Compound & Symmetry & System & Method & Remark & Result \\
\hline
In$_{4}$SnSe$_{8}$ & R3m, #160 & +3% uniaxial strain along [1-100], other dimensions held & r²SCAN & - & avg. NN distance r$_{NN}$ 2.663 Å; shortest Sn–neighbor distance in the first coordination shell 2.651 Å; maximum distance from Sn to its first-shell neighbors 2.880 Å \\
Ba3Cr2O8 & R-3m & +2.25% biaxial strain in the (10-10) plane, other dimensions held & r²SCAN & - & avg. NN distance r$_{NN}$ 1.934 Å; shortest Ba–neighbor distance in the first coordination shell 2.673 Å; maximum distance from Ba to its first-shell neighbors 2.985 Å \\
TlCdCrBr$_{6}$ & P312, #149 & on the lattice of TlCdCrCl6 & GGA-PBEsol & - & avg. NN distance r$_{NN}$ 2.545 Å; mean distance between the bromine site and the 2 closest atoms 2.568 Å \\
Ti3Te4 & R-3m & on the lattice of Sn3Te4 & rev-vdW-DF2 & - & avg. NN distance r$_{NN}$ 2.867 Å; mean distance between the titanium site and the 6 closest atoms 2.908 Å \\
AgS & C2/c, #15 & - & r²SCAN & doubtful: two programs disagree under PBEsol & avg. NN distance r$_{NN}$ 2.440 Å; average distance from the Ag site to the atoms in its nearest-neighbour shell 2.474 Å \\
V$_{3}$Al & Pm$\bar{3}$n, #223 & - & r²SCAN & doubtful: the cell's symmetry or starting geometry may have kept it from a lower structure & avg. NN distance r$_{NN}$ 2.464 Å; shortest V–neighbor distance in the first coordination shell 2.393 Å; maximum distance from V to its first-shell neighbors 2.931 Å \\
CoSc$_{2}$O & R$\bar{3}$m, #166 & -3% uniaxial strain along [0001], other dimensions held & r²SCAN & - & avg. NN distance r$_{NN}$ 2.318 Å; shortest Sc–neighbor distance in the first coordination shell 2.244 Å; maximum distance from Sc to its first-shell neighbors 2.244 Å \\
Cr$_{2}$TiNbN$_{4}$ & P2/m, #10 & spins 120° spiral & GGA-PBEsol & - & avg. NN distance r$_{NN}$ 2.066 Å \\
Cu2CdHfSe2Te2 & Fmm2 & on the lattice of Cu2CdTiSe2Te2 & r²SCAN & - & avg. NN distance r$_{NN}$ 2.490 Å; mean distance between the hafnium site and the 4 closest atoms 2.612 Å \\
NbMoSe$_{4}$ & P$\bar{3}$m1, #164 & +1.5% uniaxial strain along [11-20], other dimensions held & r2SCAN+D3(BJ) & - & avg. NN distance r$_{NN}$ 2.561 Å; shortest Mo–neighbor distance in the first coordination shell 2.542 Å; maximum distance from Mo to its first-shell neighbors 2.554 Å \\
Hf$_{3}$W & Immm, #71 & on the lattice of Ta3W & r²SCAN & - & avg. NN distance r$_{NN}$ 2.710 Å; mean distance between the hafnium site and the 14 closest atoms 3.026 Å \\
Ni$_{4}$AuSn & C2/m, #12 & on the lattice of Ni4CuSn & GGA-PBEsol & - & avg. NN distance r$_{NN}$ 2.514 Å; mean distance between the gold site and the 12 closest atoms 2.571 Å \\
W$_{4}$S$_{4}$Te$_{3}$Se & Cm, #8 & -2.4% uniaxial strain along [010], other dimensions held & r2SCAN+D3(BJ) & - & avg. NN distance r$_{NN}$ 2.510 Å; shortest W–neighbor distance in the first coordination shell 2.421 Å; maximum distance from W to its first-shell neighbors 2.699 Å \\
VSi$_{2}$C$_{3}$ & Cmc2$_{1}$, #36 & on the lattice of MoSi2C3 & r²SCAN & - & avg. NN distance r$_{NN}$ 1.911 Å; mean distance between the vanadium site and the 4 closest atoms 2.019 Å \\
W$_{6}$Ni$_{7}$ & R$\bar{3}$m, #166 & +1.5% biaxial strain in the (0001) plane, other dimensions held & r²SCAN & - & avg. NN distance r$_{NN}$ 2.489 Å; shortest Ni–neighbor distance in the first coordination shell 2.381 Å; maximum distance from Ni to its first-shell neighbors 2.896 Å \\
4H-GaSe & - & +4.5% shear strain between [1-100] and [11-20] & r2SCAN+D3(BJ) & - & avg. NN distance r$_{NN}$ 2.436 Å; shortest Se–neighbor distance in the first coordination shell 2.441 Å; maximum distance from Se to its first-shell neighbors 2.473 Å \\
ZrTiSe$_{2}$S$_{2}$ & P2/m, #10 & +1.5% biaxial strain in the (100) plane, other dimensions held & HSE06+D3 & - & avg. NN distance r$_{NN}$ 2.503 Å; shortest Se–neighbor distance in the first coordination shell 2.571 Å; maximum distance from Se to its first-shell neighbors 2.677 Å \\
Hf3ZrC2 & Pm & +2% uniaxial strain along [010], other dimensions held & r²SCAN & - & avg. NN distance r$_{NN}$ 2.267 Å; shortest Zr–neighbor distance in the first coordination shell 2.314 Å; maximum distance from Zr to its first-shell neighbors 2.322 Å \\
Sn2Pb2SeTe3 & P3m1 & on the lattice of Sn2Hg2SeTe3 & rev-vdW-DF2 & - & avg. NN distance r$_{NN}$ 2.952 Å; mean distance between the lead site and the 3 closest atoms 2.935 Å \\
Ag$_{2}$GeS$_{2}$Te & Cmc2$_{1}$, #36 & on the lattice of Ag2SnS2Te & HSE & - & avg. NN distance r$_{NN}$ 2.428 Å; mean distance between the germanium site and the 2 closest atoms 2.210 Å \\
MgCr3VSe8 & R3m & on the lattice of MgCr3VS8 & r²SCAN & - & avg. NN distance r$_{NN}$ 2.390 Å; average distance from the Se site to the atoms in its nearest-neighbour shell 2.444 Å \\
Ba$_{3}$Si$_{4}$ & Immm, #71 & on the lattice of Ba3Ge4 & r²SCAN & - & avg. NN distance r$_{NN}$ 2.901 Å; average distance from the Si site to the atoms in its nearest-neighbour shell 2.486 Å \\
InGa$_{3}$Al$_{4}$N$_{2}$P$_{6}$ & Cm, #8 & +3.6% shear strain between [100] and [010] & r²SCAN & - & avg. NN distance r$_{NN}$ 2.233 Å; shortest Al–neighbor distance in the first coordination shell 2.311 Å; maximum distance from Al to its first-shell neighbors 2.372 Å \\
RuZr$_{5}$N$_{5}$ & C2/m, #12 & +3% uniaxial strain along [100], other dimensions held & r²SCAN & - & avg. NN distance r$_{NN}$ 2.229 Å; shortest Ru–neighbor distance in the first coordination shell 2.273 Å; maximum distance from Ru to its first-shell neighbors 2.352 Å \\